the (100) Pt₃In surface [#139] (4.1 Å film) was studied in DFT-LDA, where its density of states within about 0.2 eV of the Fermi energy equals 1.129 states/eV per atom.